Crystal & Symmetry & Theory & Result \\
\hline
Ta6MnRu5 & Immm & r2SCAN meta-GGA & nearest neighbours (Ta–Mn) 2.65 Å; nearest neighbours (Ta–Ru) 2.70 Å \\
ZnNiP2O7 & P-1 & r2SCAN+U & nearest neighbours (P–O) 1.49 Å; nearest neighbours (Ni–O) 2.01 Å; nearest neighbours (Zn–O) 2.03 Å \\
AgLaMg4 & Pmma & r2SCAN meta-GGA & nearest neighbours (Mg–Ag) 2.68 Å; nearest neighbours (La–Ag) 3.17 Å \\
P10Sr11 & I4/mmm & r2SCAN+rVV10 & nearest neighbours (P–P) 2.29 Å; nearest neighbours (Sr–P) 2.87 Å \\
Ca2CrF6 & P2_1/c & r2SCAN+U & nearest neighbours (Cr–F) 1.99 Å; nearest neighbours (Ca–F) 2.18 Å \\
CsNpSe3 & Pm-3m & r2SCAN+rVV10 & nearest neighbours (Np–Se) 2.74 Å; nearest neighbours (Cs–Se) 3.87 Å \\
CsRbSnSe2S & C2/m & r2SCAN+rVV10 & nearest neighbours (Sn–Se) 2.46 Å; nearest neighbours (Sn–S) 2.49 Å; nearest neighbours (Rb–Se) 3.33 Å; nearest neighbours (Cs–Se) 3.61 Å \\
Br6CaCsIn & P312 & r2SCAN+rVV10 & nearest neighbours (In–Br) 2.69 Å; nearest neighbours (Ca–Br) 2.88 Å; nearest neighbours (Cs–Br) 3.56 Å \\
GeI8Sr3 & C222 & r2SCAN+rVV10 & nearest neighbours (Ge–I) 3.02 Å; nearest neighbours (Sr–I) 3.21 Å \\
BiI6KMg & P312 & r2SCAN+rVV10 & nearest neighbours (Mg–I) 2.93 Å; nearest neighbours (Bi–I) 3.08 Å; nearest neighbours (K–I) 3.44 Å \\
AsAu5Mg6 & Immm & r2SCAN meta-GGA & nearest neighbours (Mg–Au) 2.77 Å; nearest neighbours (Mg–As) 2.84 Å \\
NdSmBr3 & C2/m & r2SCAN+rVV10 & nearest neighbours (Nd–Br) 2.92 Å; nearest neighbours (Sm–Br) 2.95 Å \\
Ag3NiF6 & P21/c & r2SCAN+U & nearest neighbours (Ni–F) 1.96 Å; nearest neighbours (Ag–F) 2.12 Å \\
Mg3PdSr & P2_1/m & r2SCAN meta-GGA & nearest neighbours (Mg–Pd) 2.71 Å; nearest neighbours (Sr–Pd) 3.10 Å \\
AgB2Br8Cs & P-3 & r2SCAN+rVV10 & nearest neighbours (B–Br) 2.02 Å; nearest neighbours (Ag–Br) 2.88 Å; nearest neighbours (Cs–Br) 3.72 Å \\
CrF10Mn4 & R-3m & r2SCAN+U & nearest neighbours (Cr–F) 2.05 Å; nearest neighbours (Mn–F) 2.10 Å \\